DFT results

With DFT-r2SCAN, we obtain for Y3IrAgAuIn3 (P-6) a perceptual lightness L* of 77, a CIELAB red-green coordinate a* of 4, a b* of 4 and a C*ab of 5.
With DFT-r2SCAN, we obtain for TiNb3 (Fm-3m) a perceptual lightness L* of 77, a CIELAB red-green coordinate a* of 3, a b* of 0.00 and a C*ab of 3.
Calculations on SrSn2Te4 (Cmcm) with r2SCAN+rVV10 yield a perceptual lightness L* of 73, a CIELAB red-green coordinate a* of 2, a b* of -3 and a C*ab of 4.
Calculations on LaAu4Ge2 (Cmmm) with DFT-r2SCAN yield a perceptual lightness L* of 79, a CIELAB red-green coordinate a* of -2, a b* of 4 and a C*ab of 4.
With DFT-r2SCAN, we obtain for Ti9C2O4 (P-3c1) a perceptual lightness L* of 76, a CIELAB red-green coordinate a* of 2, a b* of 0.00 and a C*ab of 2.
With DFT-r2SCAN, we obtain for LaYPdAg (F-43m) a perceptual lightness L* of 72, a CIELAB red-green coordinate a* of -1, a b* of 7 and a C*ab of 7.
With DFT-r2SCAN, we obtain for Zn2Sb (C2/m) a perceptual lightness L* of 87, a CIELAB red-green coordinate a* of 1, a b* of 0.00 and a C*ab of 2.
Calculations on Mg2AlGe (P2_1/m) with DFT-r2SCAN yield a perceptual lightness L* of 85, a CIELAB red-green coordinate a* of 0.00, a b* of -3 and a C*ab of 3.